First-principles data

crystal & symmetry & case & method & magnetization M [μ_B/atom] & experiment \\
\hline
CoNiCu & P3m1 & - & vdW-DF2 & 0.74 & - \\
CrMn3Ge4 & R3 & under uniaxial strain of -2.4% in the [0001] direction & DFT-PBE & 0.85 & - \\
NaMnP & P4/nmm & (100) plane strained biaxially by -1.5% & DFT-PBE & 0.43 & - \\
Ag2ZnNiF7 & Imma & - & PBE+U & 0.00 & - \\
ReSeTe & P-6m2 & - & DFT-PBEsol & 0.08 & - \\
FeCoSn2 & P6/mmm & under biaxial strain of +3.6% in the (0001) plane, other dimensions fixed & DFT-PBE & 0.48 & - \\
K2NaMnF6 & I4/mmm & - & PBE+U & 0.40 & - \\
FeI2 & P-3m1 & under uniaxial strain of +1% in the [11-20] direction & r2SCAN+rVV10 & 0.00 & - \\
Bi2RuScO6 & R3 & same cell size and shape as Bi2RuFeO6 & DFT (LDA) & 0.10 & - \\
FeCo2Si & Fm-3m & - & DFT (LDA) & 1.18 & saturation moment per atom = 1.5 μB (L2_1, ordered bulk samples) \\
CuCrTiTe4 & Ima2 & - & BLYP & 0.43 & - \\
Fe2CoPt & Immm & - & r2SCAN+rVV10 & 2.07 & - \\